Calculated properties

We ran r2SCAN+rVV10 on C$_{10}$H$_{10}$Br$_{8}$N$_{2}$Sn (P-1, No. 2) and found that its elastic constant (C11) is 20.7 GPa, its elastic constant (C12) is 9.8 GPa, its elastic constant (C13) is 9.3 GPa, its elastic constant (C22) is 22.6 GPa, its elastic constant (C23) is 10.0 GPa and its elastic constant (C33) is 21.7 GPa. We ran r2SCAN meta-GGA on NbNiPd (Cmcm) and found that its elastic constant (C44) is 82.9 GPa, its elastic constant (C55) is 65.6 GPa and its elastic constant (C66) is 69.1 GPa. We ran r2SCAN+rVV10 on Cs$_{2}$PbThS$_{4}$ (P2/m, No. 10) and found that its elastic constant (C46) is 9.5 GPa. We ran r2SCAN meta-GGA on Ba$_{3}$In$_{2}$MoO$_{9}$ (Immm, No. 71) and found that its elastic constant (C44) is 75.8 GPa, its elastic constant (C55) is 77.3 GPa and its elastic constant (C66) is 72.1 GPa. When Ba3ZnSb2O9 (P-3m1) is calculated with r2SCAN meta-GGA, the elastic constant (C11) is 259 GPa, the elastic constant (C12) is 85.1 GPa, the elastic constant (C13) is 72.8 GPa, the elastic constant (C33) is 278 GPa, the elastic constant (C44) is 64.8 GPa and the elastic constant (C14) is 20.7 GPa. We ran r2SCAN+rVV10 on PrAsTe (Pnma, No. 62) and found that its elastic constant (C11) is 113 GPa, its elastic constant (C12) is 50.3 GPa, its elastic constant (C13) is 40.6 GPa, its elastic constant (C22) is 122 GPa, its elastic constant (C23) is 35.7 GPa and its elastic constant (C33) is 116 GPa. We ran r2SCAN meta-GGA on SrBe3O4 (P-62c) and found that its elastic constant (C11) is 312 GPa, its elastic constant (C12) is 100 GPa, its elastic constant (C13) is 50.8 GPa, its elastic constant (C33) is 307 GPa and its elastic constant (C44) is 53.6 GPa. We ran r2SCAN meta-GGA on BaSr$_{2}$Y$_{2}$Cu$_{2}$PtO$_{10}$ (Cm, No. 8) and found that its elastic constant (C46) is 2.2 GPa. We ran r2SCAN meta-GGA on ScAl$_{3}$ (I4/mmm, No. 139) and found that its elastic constant (C11) is 175 GPa, its elastic constant (C12) is 58.5 GPa, its elastic constant (C13) is 45.5 GPa, its elastic constant (C33) is 168 GPa, its elastic constant (C44) is 70.1 GPa and its elastic constant (C66) is 101 GPa. We ran r2SCAN meta-GGA on Y$_{3}$Rh$_{9}$Sn$_{3}$B$_{2}$ (P-62m, No. 189) and found that its elastic constant (C11) is 285 GPa, its elastic constant (C12) is 113 GPa, its elastic constant (C13) is 140 GPa, its elastic constant (C33) is 247 GPa and its elastic constant (C44) is 81.3 GPa. When Au$_{2}$AlTe$_{3}$ (Cc, No. 9) is calculated with r2SCAN+rVV10, the elastic constant (C46) is -4.5 GPa. We ran r2SCAN meta-GGA on EuPd (Cmcm, No. 63) and found that its elastic constant (C44) is 30.8 GPa, its elastic constant (C55) is 31.4 GPa and its elastic constant (C66) is 21.0 GPa. When Ca$_{2}$LaZn$_{3}$ (P4/mmm, No. 123) is calculated with r2SCAN meta-GGA, the elastic constant (C11) is 56.3 GPa, the elastic constant (C12) is 30.5 GPa, the elastic constant (C13) is 29.5 GPa, the elastic constant (C33) is 58.3 GPa, the elastic constant (C44) is 29.1 GPa and the elastic constant (C66) is 33.2 GPa. We ran r2SCAN meta-GGA on Ta$_{2}$Se (C2/m, No. 12) and found that its elastic constant (C46) is -5.2 GPa. We ran r2SCAN meta-GGA on FeCoRh2 (P4/mmm) and found that its elastic constant (C11) is 372 GPa, its elastic constant (C12) is 96.1 GPa, its elastic constant (C13) is 178 GPa, its elastic constant (C33) is 289 GPa, its elastic constant (C44) is 136 GPa and its elastic constant (C66) is 49.9 GPa. When Mg4AuSn (R-3m) is calculated with r2SCAN meta-GGA, the elastic constant (C11) is 84.2 GPa, the elastic constant (C12) is 32.9 GPa, the elastic constant (C13) is 36.3 GPa, the elastic constant (C33) is 83.5 GPa, the elastic constant (C44) is 17.6 GPa and the elastic constant (C14) is -0.3 GPa. When BaPtCuAl (R3m) is calculated with r2SCAN meta-GGA, the elastic constant (C11) is 127 GPa, the elastic constant (C12) is 57.2 GPa, the elastic constant (C13) is 33.0 GPa, the elastic constant (C33) is 95.2 GPa, the elastic constant (C44) is 12.3 GPa and the elastic constant (C14) is -2.3 GPa. We ran r2SCAN meta-GGA on Y$_{2}$Rh$_{2}$In (Immm, No. 71) and found that its elastic constant (C11) is 170 GPa, its elastic constant (C12) is 96.2 GPa, its elastic constant (C13) is 87.1 GPa, its elastic constant (C22) is 193 GPa, its elastic constant (C23) is 54.3 GPa and its elastic constant (C33) is 153 GPa. We ran r2SCAN meta-GGA on NdMnB4 (Pbam) and found that its elastic constant (C44) is 166 GPa, its elastic constant (C55) is 168 GPa and its elastic constant (C66) is 181 GPa. When AgBiO$_{2}$ (P2$_{1}$/m, No. 11) is calculated with r2SCAN+rVV10, the elastic constant (C11) is 46.8 GPa, the elastic constant (C12) is 27.6 GPa, the elastic constant (C13) is 34.4 GPa, the elastic constant (C22) is 121 GPa, the elastic constant (C23) is 37.8 GPa and the elastic constant (C33) is 84.0 GPa. When Ag$_{6}$AuZn$_{2}$ (C2/m, No. 12) is calculated with r2SCAN meta-GGA, the elastic constant (C11) is 135 GPa, the elastic constant (C12) is 93.3 GPa, the elastic constant (C13) is 85.1 GPa, the elastic constant (C22) is 148 GPa, the elastic constant (C23) is 97.7 GPa and the elastic constant (C33) is 126 GPa. When NaVH$_{3}$BP$_{2}$O$_{10}$ (C2/c, No. 15) is calculated with r2SCAN+U, the elastic constant (C46) is -3.2 GPa. We ran r2SCAN meta-GGA on SrPd2As2 (I4/mmm) and found that its elastic constant (C11) is 152 GPa, its elastic constant (C12) is 57.3 GPa, its elastic constant (C13) is 47.2 GPa, its elastic constant (C33) is 117 GPa, its elastic constant (C44) is 18.5 GPa and its elastic constant (C66) is 11.2 GPa. We ran r2SCAN meta-GGA on Ca2LaAu2 (P4/mbm) and found that its elastic constant (C11) is 76.9 GPa, its elastic constant (C12) is 47.3 GPa, its elastic constant (C13) is 37.9 GPa, its elastic constant (C33) is 53.9 GPa, its elastic constant (C44) is 22.0 GPa and its elastic constant (C66) is 22.4 GPa. We ran r2SCAN meta-GGA on Sr$_{2}$Ru$_{2}$Rh$_{3}$B$_{4}$ (Fmmm, No. 69) and found that its elastic constant (C44) is 59.5 GPa, its elastic constant (C55) is 76.6 GPa and its elastic constant (C66) is 64.9 GPa. When C$_{4}$H$_{12}$Cl$_{4}$FeP (P6$_{3}$mc, No. 186) is calculated with r2SCAN+rVV10, the elastic constant (C11) is 14.3 GPa, the elastic constant (C12) is 5.8 GPa, the elastic constant (C13) is 5.2 GPa, the elastic constant (C33) is 16.0 GPa and the elastic constant (C44) is 5.4 GPa. When Li$_{3}$RhF$_{6}$ (R-3, No. 148) is calculated with r2SCAN meta-GGA, the elastic constant (C11) is 88.1 GPa, the elastic constant (C12) is 47.4 GPa, the elastic constant (C13) is 42.7 GPa, the elastic constant (C33) is 73.8 GPa, the elastic constant (C44) is 30.5 GPa and the elastic constant (C14) is -5.6 GPa. We ran r2SCAN+rVV10 on In2Sn2S3 (C2/c) and found that its elastic constant (C44) is 25.4 GPa, its elastic constant (C55) is 26.5 GPa, its elastic constant (C66) is 24.4 GPa, its elastic constant (C15) is -10.4 GPa, its elastic constant (C25) is 2.6 GPa and its elastic constant (C35) is -6.1 GPa. We ran r2SCAN+rVV10 on Ba$_{6}$SbP$_{3}$ (P2$_{1}$/m, No. 11) and found that its elastic constant (C44) is 13.5 GPa, its elastic constant (C55) is 9.8 GPa, its elastic constant (C66) is 11.1 GPa, its elastic constant (C15) is 1.0 GPa, its elastic constant (C25) is -0.7 GPa and its elastic constant (C35) is -4.8 GPa. We ran r2SCAN meta-GGA on Mg$_{4}$NF$_{5}$ (C2/m, No. 12) and found that its elastic constant (C11) is 183 GPa, its elastic constant (C12) is 52.2 GPa, its elastic constant (C13) is 20.6 GPa, its elastic constant (C22) is 211 GPa, its elastic constant (C23) is 19.0 GPa and its elastic constant (C33) is 117 GPa. We ran r2SCAN meta-GGA on Sc$_{2}$Ti$_{2}$N$_{3}$ (C2/m, No. 12) and found that its elastic constant (C11) is 345 GPa, its elastic constant (C12) is 92.4 GPa, its elastic constant (C13) is 120 GPa, its elastic constant (C22) is 392 GPa, its elastic constant (C23) is 85.5 GPa and its elastic constant (C33) is 391 GPa. When Zr2AuGa2 (P4/mbm) is calculated with r2SCAN meta-GGA, the elastic constant (C11) is 240 GPa, the elastic constant (C12) is 82.6 GPa, the elastic constant (C13) is 93.3 GPa, the elastic constant (C33) is 198 GPa, the elastic constant (C44) is 107 GPa and the elastic constant (C66) is 91.7 GPa.